SiO2(101) (α-cristobalite, 4.9 NH2/nm²), band of the symmetric N-H stretch of weakly hydrogen-bonded NH2 bonded to Hf and Si (one mode per cell) at the reacting site after the step N-H* + HfCl4 → N-HfCl3* + HCl, 1.6 nm² cell / r2SCAN+rVV10 (remark: not checked against measurements; one of several forms of this termination; the product may have lower forms) / out-of-plane IR intensity per cell 1.1 km/mol